DFT results

tetragonal perovskite KNbO3, -0.75% [110] uniaxial strain by r2SCAN meta-GGA → mean ε_trans 0.287 %
orthorhombic ZnIn2O4 in Pnma, -1.2% [100] uniaxial strain by DFT (PBEsol) → distance from oxygen to the furthest atom in its first coordination sphere 2.253 Å, mean ε_trans 0.530 %
hexagonal NaGaSeTe in P-6m2 by PBE+D3(BJ) → V/N 29.7 Å3/atom
wurtzite AlN in P63mc, -1% uniaxial strain along [0001] by DFT (PBE) → lowest Γ-point phonon frequency excluding acoustic modes (imaginary reported as negative) 239.8 cm^-1